Simulation summary

Q: What does r2SCAN+rVV10 give for the (11$\bar{1}$) monoclinic Tl$_4$GeS$_4$ surface in Cc?
A: The surface energy is 0.22 J/m².

Task: estimate the r2SCAN+rVV10 result for the (11$\bar{2}$3) rhombohedral CdGa$_4$Sb$_4$Se surface in R3m.
Answer: surface energy 0.76 J/m²

Task: estimate the r2SCAN meta-GGA result for the (102) orthorhombic chromium uranate surface in Pbcn.
Answer: surface energy 1.49 J/m²

Task: estimate the r2SCAN meta-GGA result for the (112) surface of BaNd2ZnS5 in I4/mcm (remark: may be polar).
Answer: surface energy 0.85 J/m²

Task: estimate the r2SCAN meta-GGA result for the (110) surface of Ta2Ni3Se8 in Pbam (no spin).
Answer: surface energy 0.16 J/m²

Task: estimate the r2SCAN meta-GGA result for the (111) cubic Sc$_2$Ir$_6$B surface in Fm$\bar{3}$m.
Answer: surface energy 2.60 J/m²

Task: estimate the r2SCAN meta-GGA result for the (101) orthorhombic Ta$_6$Mo$_5$Co surface in Immm.
Answer: surface energy 3.14 J/m²

Q: What does r2SCAN+U give for the (100) triclinic magnesium metavanadate surface in P$\bar{1}$?
A: The surface energy is 0.68 J/m².

Task: estimate the r2SCAN meta-GGA result for the (310) cubic Fe$_5$Co$_3$ surface in Im$\bar{3}$m.
Answer: surface energy 2.91 J/m²

Q: What does r2SCAN meta-GGA give for the (20$\bar{1}$) triclinic Bi$_3$In$_5$S$_{12}$ surface in P$\bar{1}$?
A: The surface energy is 0.37 J/m².

Task: estimate the r2SCAN+rVV10 result for the (111) monoclinic SrBiO$_3$ surface in P2$_1$/c (remark: perhaps lowered by a distortion).
Answer: surface energy 0.87 J/m²

Q: What does r2SCAN meta-GGA give for the (411) tetragonal CoPt$_8$ surface in I4/mmm?
A: The surface energy is 1.90 J/m².

Task: estimate the r2SCAN meta-GGA result for the (21$\bar{3}$4) rhombohedral Ca$_3$MoO$_6$ surface in R$\bar{3}$.
Answer: surface energy 0.95 J/m²

Q: What does r2SCAN+rVV10 give for the (33$\bar{1}$) monoclinic Sr$_3$Se$_2$S surface in Cc?
A: The surface energy is 0.54 J/m².

Q: What does r2SCAN meta-GGA give for the (111) B2 GdAu surface?
A: The surface energy is 1.10 J/m².

Task: estimate the r2SCAN meta-GGA result for the (321) cubic ZrW$_7$ surface in Im$\bar{3}$m.
Answer: surface energy 3.43 J/m²

Task: estimate the r2SCAN meta-GGA result for the (101) tetragonal Tl$_2$SeCl$_4$ surface in P4/mmm.
Answer: surface energy 0.12 J/m²

Task: estimate the r2SCAN meta-GGA result for the (110) monoclinic Nd$_2$Ta$_3$Si$_4$ surface in P2$_1$/c.
Answer: surface energy 1.84 J/m²

Task: estimate the r2SCAN meta-GGA result for the (13$\bar{2}$) monoclinic K$_2$MnCr$_2$S$_6$ surface in Cm (remark: may be polar).
Answer: surface energy 0.44 J/m²

Task: estimate the r2SCAN meta-GGA result for the (331) cubic YZrFe$_4$ surface in F$\bar{4}$3m.
Answer: surface energy 2.04 J/m²

Task: estimate the r2SCAN meta-GGA result for the (123) surface of KBrO4 in I41/a (remark: may be polar).
Answer: surface energy 0.24 J/m²

Q: What does r2SCAN meta-GGA give for the (110) tetragonal NdZnGa$_3$ surface in I4mm?
A: The surface energy is 0.87 J/m².

Q: What does r2SCAN meta-GGA give for the (001) surface of Ca3Ga2P4 in C2/c?
A: The surface energy is 0.72 J/m².

Q: What does r2SCAN meta-GGA give for the (010) triclinic Cu$_2$ZnGeTe$_2$S$_2$ surface in P1?
A: The surface energy is 0.40 J/m².

Task: estimate the r2SCAN+rVV10 result for the (01$\bar{1}$8) rhombohedral ZnAlAsSe surface in R3m.
Answer: surface energy 0.78 J/m²

Q: What does r2SCAN+rVV10 give for the (113) monoclinic lead hydroxychloride surface in C2/m?
A: The surface energy is 0.34 J/m².

Q: What does r2SCAN meta-GGA give for the (11$\bar{2}$2) hexagonal LuBeGe surface in P$\bar{6}$m2?
A: The surface energy is 1.63 J/m².

Q: What does r2SCAN+rVV10 give for the (001) anti-PbCl2-type rubidium sulfide surface?
A: The surface energy is 0.33 J/m².

Task: estimate the r2SCAN meta-GGA result for the (100) orthorhombic CuGeON surface in Pmc2$_1$.
Answer: surface energy 1.55 J/m²

Task: estimate the r2SCAN meta-GGA result for the (201) tetragonal ordered GaAs$_{0.5}$P$_{0.5}$ surface in P$\bar{4}$m2 (remark: may be polar).
Answer: surface energy 0.97 J/m²

Q: What does r2SCAN+rVV10 give for the (110) monoclinic AlICl$_2$ surface in C2/m (alternate slab termination) (remark: perhaps lowered by a distortion)?
A: The surface energy is 0.18 J/m².

Task: estimate the r2SCAN+rVV10 result for the (011) surface of SrGa2Se2S2 in Cccm.
Answer: surface energy 0.39 J/m²